Simulation summary

Calculations on the reaction Hf(acac)3* + Hacac(g) → Hf(acac)4* + H* (on O) at a top Hf atom (originally bonded to 5 O) on amorphous HfO2 with an unpassivated surface (periodic surface cell, 1.19 nm² in area) with RPBE//r2SCAN+rVV10 (remark: not checked against measurements; a state may be metastable; crowded by its periodic images; one patch of a glass that a learned potential made) yield a reaction energy of the ligand's uptake of 0.44 eV.
With RPBE//r2SCAN+rVV10, we obtain for the reaction Ti(hfac)* + F* + Hhfac(g) → Ti(hfac)2* + HF(g) at a top Ti atom (originally bonded to 4 O and 2 F) on fluorinated anatase TiO2(101), with 10.3 F per nm² (1.16 nm² cell) (remark: not checked against measurements; a state may be metastable; crowded by its periodic images) a reaction energy of the ligand's uptake of 1.32 eV.
With ωB97M-V//r2SCAN+rVV10, we obtain for the reaction AlI2* + F* + HI(g) → AlI3* + HF(g) at a top Al atom (originally bonded to 3 F and 3 O) on fluorinated α-Al2O3(0001) with 10.2 F/nm² (1.37 nm² supercell with the surface rebuilt) (remark: not checked against measurements; a state may be metastable; the starting site has a lower form; the surface has many rebuilt forms, and lower ones may exist) a reaction energy of the ligand's uptake of 1.41 eV.
Calculations on the reaction Sn(OCH3)* + CH3OH(g) → Sn(OCH3)2* + H* (on O) at a top Sn atom (originally bonded to 5 O) on bare rutile SnO2(110) (1.29 nm² cell) with HSE06-D3(BJ)//r2SCAN+rVV10 (remark: not checked against measurements; a state may be metastable; sensitive to the slab's thickness) yield a reaction energy of the ligand's uptake of 0.21 eV.
Calculations on the reaction Ga* + F* + CH3OH(g) → Ga(OCH3)* + HF(g) at a top Ga atom (originally bonded to 5 F) on GaF3(01-12), fivefold site (periodic surface cell, 2.01 nm² in area) with rev-vdW-DF2//r2SCAN+rVV10 (remark: not checked against measurements) yield a reaction energy of the ligand's uptake of -0.28 eV.
Calculations on the reaction Hf* + F* + C2H6(g) → Hf(C2H5)* + HF(g) at a top Hf atom (originally bonded to 6 F) on amorphous-state HfF4 (periodic surface cell, 1.39 nm² in area) with HSE06-D3(BJ)//r2SCAN+rVV10 (remark: not checked against measurements; one site of one small amorphous model) yield a reaction energy of the ligand's uptake of 2.18 eV.
With rev-vdW-DF2//r2SCAN+rVV10, we obtain for the reaction Sc(py)* + pyridine(g) → Sc(py)2* (py = pyridine) at a top Sc atom (originally bonded to 5 F) on ScF3(100), fivefold site (periodic surface cell, 1.62 nm² in area) (remark: not checked against measurements; a state may be metastable) a reaction energy of the ligand's uptake of -0.23 eV.
Calculations on the reaction Zr(py)* + pyridine(g) → Zr(py)2* (py = pyridine) at a top Zr atom (originally bonded to 6 F) on (-111) face of β-ZrF4 (periodic surface cell, 1.80 nm² in area) with RPBE//r2SCAN+rVV10 (remark: not checked against measurements; a state may be metastable) yield a reaction energy of the ligand's uptake of 0.27 eV.